Simulation summary

rhombohedral WC₂ in No. 166 by HISS => near-Fermi-level density of states (DOS, window half-width ≈ 0.4 eV) 0.230 states/eV per atom
Al2SeSBr2 in Pm by PBEsol+D3 => effective mass of electrons 0.29 m_e
BaSe2Te in P-421m by MACE-MPA-0 (machine-learned potential) => formation energy per atom -1.04 eV/atom
MoPt2-type VPt₂ by HSEsol+SOC => near-Fermi-level density of states (DOS, window half-width ≈ 0.4 eV) 0.493 states/eV per atom